Computed values

Q: What does LAK on r2SCAN geometries give for an H atom (neighbours In at 1.75 Å (which has 3 O), In at 1.90 Å (4 O); nearest O at 2.31 and 2.71 Å) at interstitial H (charge -1; as H on metal; nearest metals In at 1.7 Å, In at 1.9 Å, In at 2.7 Å, In at 2.8 Å and In at 3.4 Å) in amorphous In-Zn oxide (In:Zn = 1:1) (remark: such values missed their lab check, which had only other elements; a learned potential made the glass; usually not the lowest form at this charge)?
A: The ²H quadrupole coupling C_Q (eQV_zz/h) is 0.077 MHz and the EFG asymmetry parameter η is 0.33.

Task: estimate the r2SCAN result for an H atom (neighbours In at 2.00 Å (which has 4 O), In at 2.01 Å (5 O), In at 2.32 Å (4 O); nearest O at 2.64 and 2.70 Å) at interstitial H (charge -1; as H on metal; nearest metals In at 2.0 Å, In at 2.0 Å, In at 2.3 Å, Zn at 3.0 Å and Zn at 3.0 Å) in amorphous phase of In-Ga-Zn-O with 4:2:3 cation stoichiometry (remark: such values missed their lab check, which had only other elements; a learned potential made the glass; usually not the lowest form at this charge; includes a lasting rearrangement of the glass).
Answer: ²H quadrupole coupling C_Q (eQV_zz/h) 0.039 MHz and EFG asymmetry parameter η 0.59